Calculated properties

Compound	Symmetry	experimental value	Method	Result
Fe8Co2Ga	C2/m, No. 12	-	r2SCAN	crystallographic density Dx 8.13 g/cm^3; decomposition energy ΔEd (compound minus competing phases) 45 meV atom⁻¹; atomization energy per atom 4.60 eV atom⁻¹; DOS(EF) 0.45 per eV per atom
HfMnGe	P-62m, No. 189	-	r2SCAN	crystallographic density Dx 10.23 g/cm^3; decomposition energy ΔEd (compound minus competing phases) -129 meV atom⁻¹; atomization energy per atom 5.12 eV atom⁻¹; DOS(EF) 0.39 per eV per atom
L12 DyAl3	-	DyAl3 (phase not stated): density 5.267 g/cm³ (X-ray density)	r2SCAN	crystallographic density Dx 5.33 g/cm^3; decomposition energy ΔEd (compound minus competing phases) 16 meV atom⁻¹; DOS(EF) 0.27 per eV per atom
Sr3In2Ge	Pnma, No. 62	-	r2SCAN	crystallographic density Dx 4.27 g/cm^3; decomposition energy ΔEd (compound minus competing phases) 212 meV atom⁻¹; atomization energy per atom 2.77 eV atom⁻¹
chalcopyrite-type ZnGeP2	-	density 4.17 g/cm³ (chalcopyrite)	r2SCAN	crystallographic density Dx 4.17 g/cm^3; decomposition energy ΔEd (compound minus competing phases) -42 meV atom⁻¹; atomization energy per atom 3.32 eV atom⁻¹
Fe5Ni4	I4/mmm, No. 139	-	r2SCAN	crystallographic density Dx 8.37 g/cm^3; decomposition energy ΔEd (compound minus competing phases) 43 meV atom⁻¹; atomization energy per atom 4.71 eV atom⁻¹; DOS(EF) 0.43 per eV per atom
Ca4As2S	I-42d, No. 122	-	r2SCAN+rVV10	crystallographic density Dx 3.35 g/cm^3; decomposition energy ΔEd (compound minus competing phases) 11 meV atom⁻¹; atomization energy per atom 4.27 eV atom⁻¹
TiCrC2	R-3m	-	r2SCAN	crystallographic density Dx 5.45 g/cm^3; decomposition energy ΔEd (compound minus competing phases) 67 meV atom⁻¹; atomization energy per atom 6.27 eV atom⁻¹; DOS(EF) 0.49 per eV per atom
Bi4Se3S3	R3m	-	r2SCAN+rVV10	crystallographic density Dx 7.05 g/cm^3; decomposition energy ΔEd (compound minus competing phases) 9 meV atom⁻¹; atomization energy per atom 3.19 eV atom⁻¹
BaCuSF	P4/nmm	-	r2SCAN+rVV10	crystallographic density Dx 5.60 g/cm^3; decomposition energy ΔEd (compound minus competing phases) -17 meV atom⁻¹; atomization energy per atom 4.90 eV atom⁻¹
Ba8Zr3Sb4O24	I4/mmm	-	r2SCAN	crystallographic density Dx 6.52 g/cm^3; decomposition energy ΔEd (compound minus competing phases) -39 meV atom⁻¹; atomization energy per atom 5.72 eV atom⁻¹
La3MgBi5	P6_3/mcm, No. 193	-	r2SCAN+rVV10	crystallographic density Dx 9.06 g/cm^3; decomposition energy ΔEd (compound minus competing phases) 46 meV atom⁻¹; atomization energy per atom 3.92 eV atom⁻¹; DOS(EF) 0.57 per eV per atom
Nb4V2Si5	Ibam, No. 72	-	r2SCAN	crystallographic density Dx 6.35 g/cm^3; decomposition energy ΔEd (compound minus competing phases) -15 meV atom⁻¹; atomization energy per atom 5.99 eV atom⁻¹; DOS(EF) 0.56 per eV per atom
BaS3	P-42_1m, No. 113	density 3.94 g/cm³ (single crystal, X-ray density, X-ray diffraction)	r2SCAN	crystallographic density Dx 3.85 g/cm^3; decomposition energy ΔEd (compound minus competing phases) -28 meV atom⁻¹; atomization energy per atom 4.01 eV atom⁻¹
MgZn4Se5	I-4, No. 82	-	r2SCAN	crystallographic density Dx 4.83 g/cm^3; decomposition energy ΔEd (compound minus competing phases) 9 meV atom⁻¹; atomization energy per atom 2.99 eV atom⁻¹
Pr3NiTe	P2_1/m, No. 11	-	r2SCAN	crystallographic density Dx 6.85 g/cm^3; decomposition energy ΔEd (compound minus competing phases) 17 meV atom⁻¹; DOS(EF) 0.93 per eV per atom
MgNi4Ga3	R-3m, No. 166	-	r2SCAN	crystallographic density Dx 7.93 g/cm^3; decomposition energy ΔEd (compound minus competing phases) 24 meV atom⁻¹; atomization energy per atom 3.96 eV atom⁻¹; DOS(EF) 0.41 per eV per atom
TiNb2C2	C2/c	-	r2SCAN	crystallographic density Dx 6.64 g/cm^3; decomposition energy ΔEd (compound minus competing phases) 53 meV atom⁻¹; atomization energy per atom 7.26 eV atom⁻¹; DOS(EF) 0.66 per eV per atom
Ir2HfSi	Cmcm, No. 63	-	r2SCAN	crystallographic density Dx 16.03 g/cm^3; decomposition energy ΔEd (compound minus competing phases) 23 meV atom⁻¹; atomization energy per atom 7.32 eV atom⁻¹; DOS(EF) 0.57 per eV per atom
La3Ni6Zn5	Immm	-	r2SCAN	crystallographic density Dx 7.71 g/cm^3; decomposition energy ΔEd (compound minus competing phases) 36 meV atom⁻¹; atomization energy per atom 3.70 eV atom⁻¹; DOS(EF) 0.60 per eV per atom
Dy2FeGa6	Fm-3m, No. 225	-	r2SCAN	crystallographic density Dx 8.23 g/cm^3; decomposition energy ΔEd (compound minus competing phases) 14 meV atom⁻¹; DOS(EF) 0.31 per eV per atom
Hf5N4	I4/m, No. 87	-	r2SCAN	crystallographic density Dx 13.62 g/cm^3; decomposition energy ΔEd (compound minus competing phases) 43 meV atom⁻¹; atomization energy per atom 7.37 eV atom⁻¹; DOS(EF) 0.44 per eV per atom
orthorhombic CaHfO3	-	-	r2SCAN	crystallographic density Dx 6.98 g/cm^3; decomposition energy ΔEd (compound minus competing phases) -38 meV atom⁻¹; atomization energy per atom 7.05 eV atom⁻¹
ZrFe4Si2	Pnnm, No. 58	ZrFe4Si2 (P42/mnm): density 6.63 g/cm³	r2SCAN	crystallographic density Dx 6.55 g/cm^3; decomposition energy ΔEd (compound minus competing phases) 19 meV atom⁻¹; atomization energy per atom 5.22 eV atom⁻¹; DOS(EF) 0.53 per eV per atom
SrSi2	P4_332, No. 212	density 3.35 g/cm³ (cubic)	r2SCAN	crystallographic density Dx 3.41 g/cm^3; decomposition energy ΔEd (compound minus competing phases) -31 meV atom⁻¹; atomization energy per atom 4.13 eV atom⁻¹; DOS(EF) 0.11 per eV per atom
La6In2C	Fm-3m, No. 225	-	r2SCAN	crystallographic density Dx 6.48 g/cm^3; decomposition energy ΔEd (compound minus competing phases) 4 meV atom⁻¹; atomization energy per atom 4.46 eV atom⁻¹; DOS(EF) 0.56 per eV per atom
MnAl3	Pnma	MnAl3 (phase not stated): density 3.896 g/cm³ (X-ray)	r2SCAN	crystallographic density Dx 3.88 g/cm^3; decomposition energy ΔEd (compound minus competing phases) 88 meV atom⁻¹; atomization energy per atom 3.64 eV atom⁻¹; DOS(EF) 0.40 per eV per atom
Y4CoSe3	P2/c, No. 13	-	r2SCAN	crystallographic density Dx 5.59 g/cm^3; decomposition energy ΔEd (compound minus competing phases) 30 meV atom⁻¹; atomization energy per atom 5.15 eV atom⁻¹
Zr3Pd4Bi4	P-43m	-	r2SCAN	crystallographic density Dx 9.52 g/cm^3; decomposition energy ΔEd (compound minus competing phases) 34 meV atom⁻¹; atomization energy per atom 4.44 eV atom⁻¹
La8Ge5S	I-4, No. 82	-	r2SCAN	crystallographic density Dx 6.21 g/cm^3; decomposition energy ΔEd (compound minus competing phases) 39 meV atom⁻¹; atomization energy per atom 4.97 eV atom⁻¹; DOS(EF) 0.70 per eV per atom
alpha-SrAl2O4	-	-	r2SCAN+rVV10	crystallographic density Dx 3.60 g/cm^3; decomposition energy ΔEd (compound minus competing phases) -1 meV atom⁻¹; atomization energy per atom 6.33 eV atom⁻¹
SrSc2Te4	Pnma, No. 62	-	r2SCAN	crystallographic density Dx 5.24 g/cm^3; decomposition energy ΔEd (compound minus competing phases) 0 meV atom⁻¹; atomization energy per atom 4.32 eV atom⁻¹